| crystal | space group | system | method | result |
|---|---|---|---|---|
| Y3Pd2Al7 | R-3m | Ag substituting for Pd, 1 in 8 | SG4 | density of states within about 0.4 eV of the Fermi level 0.481 states/eV per atom |
| CuSiF6 | P-1 | - | TM | largest spin moment on one atom 0.804 μB |